Simulation summary

| Compound | System | Functional | Remark | Interatomic distance from the attacked Ge center to the leaving-group O [Å] | Internuclear distance r between the attacked germanium and the oxygen of the attacking molecule [Å] | Distance between the attacking molecule's oxygen and the transferring hydrogen [Å] | r(leaving O···transferred H) [Å] |
|---|---|---|---|---|---|---|---|
| amorphous GeO$_{2}$ network | reaction Ge-O + H2O → Ge-OH + H-O of one molecule with one Ge-O bond, at one 1.75 Å bond picked as typical, with the attacked Ge bonded to 4 O, and the leaving O to 2 Ge at an angle of 132° to the bond, with the molecule beside it, before it reacts | r2SCAN+rVV10 | a learned potential made the glass; other bonds change too | 1.75 | 5.06 | 0.98 | 5.60 |